DFT results

Ru₅FeV₆ (Immm, #71) by r²SCAN → net spin moment 0.07 Bohr magnetons per atom
elpasolite-type N₂H₈NaFeF₆ by r²SCAN+U → net spin moment 0.00 Bohr magnetons per atom
Ga₅MnHf (P4/mmm, #123) by r²SCAN → net spin moment 0.00 Bohr magnetons per atom
RuMoBaP₂ (I-4m2, #119) by r²SCAN → net spin moment 0.00 Bohr magnetons per atom
Cu₇AgF₁₂ (R-3, #148) by r²SCAN+U → net spin moment 0.20 Bohr magnetons per atom
Rh₅MnNb₂ (Pbam, #55) by r²SCAN → net spin moment 0.00 Bohr magnetons per atom
UTl₂Br₈ (C2/m, #12) by r²SCAN+rVV10 → net spin moment 0.00 Bohr magnetons per atom
VCo₂Te₆ (C2/m, #12) by r²SCAN+rVV10 → net spin moment 0.00 Bohr magnetons per atom
LiFePuO6 (P42nm) by r²SCAN → net spin moment 0.00 Bohr magnetons per atom
PaBr₂Cl₂ (Cmmm, #65) by r²SCAN+rVV10 → net spin moment 0.00 Bohr magnetons per atom
CoFeB₂ (Pmc2₁, #26) by r²SCAN → net spin moment 0.00 Bohr magnetons per atom
Sr2MgPaS5 (Cmc21) by r²SCAN → net spin moment 0.00 Bohr magnetons per atom